According to HISS, TaPd (P4/nmm) (+3% biaxial strain in the (001) plane) has a lowest optical-branch frequency at the BZ center (negative for an imaginary mode) of 137.8 cm-1.
According to DFT-PBEsol, LiInSe₂ (P4̄m2) has a V/N of 25.6 Å³ per atom.
At the DFT (r2SCAN) level, ScCu₂ (P6/mmm) shows a product of resistivity and electron mean free path in the ab plane of 7.468 10⁻¹⁶ Ω m² and a ρ0λ along c of 15.11 10⁻¹⁶ Ω m².
At the MACE-MPA-0 (machine-learned potential) level, Ti₄TaC₄ (I4/m) shows a lowest optical-branch frequency at the BZ center (negative for an imaginary mode) of 132.0 cm-1.